DFT results

[optB88-vdW//r2SCAN+rVV10] clean CoSi2(111) terminated by a Si-Co-Si trilayer, MoO2Cl2 adsorbed, slab cell with a surface area of 1.10 nm² (remark: not checked against measurements; the adsorbed molecule has a nearly broken bond): molecular adsorption energy (negative if bound) = -2.69 eV
[r2SCAN+rVV10] clean W(110) surface, HfCl4 adsorbed on a full inhibitor layer of butyltrihydroxysilane (bound by Si(nBu)(OH)3 → SiC4H11O3* + ½ H2; 5.4 per nm²), less one molecule per cell,, slab cell with a surface area of 1.48 nm² (remark: not checked against measurements; the reference layer relaxed to a lower form): molecular adsorption energy (negative if bound) = -0.40 eV